Computed values

crystal	symmetry	system	theory	remark	surface energy σ [J/m²]
AuPd₄Sc₅(101) surface	#123	12.8 Å film	vdW-DF2	doubtful: it includes the strain energy of another functional's geometry	1.31